Na substituting for Ta in B-Ta2O5 (C2/c) (1 in 8) was studied in HLE16 (remark: doubtful), where its theoretical max. energy gap near E_F equals 1.347 eV. In the lab, undoped Ta2O5 (phase not stated) shows a band gap of 4.0 eV.

Within PBEsol, ZrAuInSn (Pmmm, orthorhombic) is found to have a density of states N(E) averaged over approximately E_F ± 0.4 eV of 0.417 states/eV per atom.

Within PBEsol, a bromine atom occupying an oxygen lattice site in La2C2N4O (C2/c, monoclinic) (substitution level 1/6) (remark: doubtful: the cell isn't fully relaxed) is found to have a total spin magnetic moment of the cell of 1 μ_B and a maximum local spin moment of 0.090 μ_B.

Within vdW-DF3-opt2, a silver atom occupying an indium lattice site in Nb3In (Pm-3n, cubic) (substitution level 1/8) (remark: doubtful: it includes the strain energy of another functional's geometry) is found to have a substitutional energy of 0.72 eV.

Within r2SCAN, a (010)-oriented surface of Sr4SbBr5 (C2/m, monoclinic) (t_film = 9.2 Å) is found to have an ionization energy of 3.85 eV.

Within HISS, a (11-20)-oriented surface of CaYPt4Sn2 (P-6m2, hexagonal) (t_film = 9.0 Å) is found to have a WF of 4.14 eV.

Within BEEF-vdW, a (100)-oriented surface of AuIn8 (I4/mmm, tetragonal) (t_film = 19.6 Å) is found to have a density of states N(E) averaged over approximately E_F ± 0.2 eV of 0.400 states/eV per atom.

Within LDA, a (11-20) film of Y4PdCu2Zn (around 7 Å thick, {110} surface in the parent cubic setting, substitutional Li on the outermost Cu sites) (remark: doubtful) is found to have a WF of 3.00 eV.

Within PBEsol, KNaGdTaO5 (P4/nmm, tetragonal) is found to have a maximum local spin moment of 6.883 μ_B.

Ti3NiAgAl (I4/mmm, tetragonal) was studied in GAM (remark: doubtful: it includes the strain energy of another functional's geometry), where its ΔE_f equals -0.04 eV atom⁻¹.

Within rev-vdW-DF2, a (010)-oriented surface of Ge6TeSe5 (Cm, monoclinic) (t_film = 11.9 Å) is found to have a theoretical band gap of 0.84 eV.

A (11-20)-oriented surface of Ba2MgAu6Al (R-3m, rhombohedral) (t_film = 10.3 Å) was studied in PBEsol, where its surface energy equals 0.74 J m-2.